Calculated properties

crystal  symmetry  method  calculated band gap E$_{g}$ [eV]
tetragonal Cl2 Cs3 I2 K1  I4/mmm  RPBE+D3(BJ)  4.5